DFT results

An O atom (bonded to 4 Zn; 3.96 Å from the defect) at interstitial H (charge -1; as H on metal; nearest metals Zn at 1.7 Å, Zn at 1.8 Å, Zn at 2.8 Å, Zn at 3.3 Å and Zn at 3.4 Å) in amorphous Ga-Zn oxide (Ga:Zn = 1:5) was studied in HSE06 on r2SCAN geometries (remark: such values missed their lab check; a learned potential made the glass; usually not the lowest form at this charge), where its ¹⁷O quadrupole coupling constant (C_Q) equals -2.38 MHz.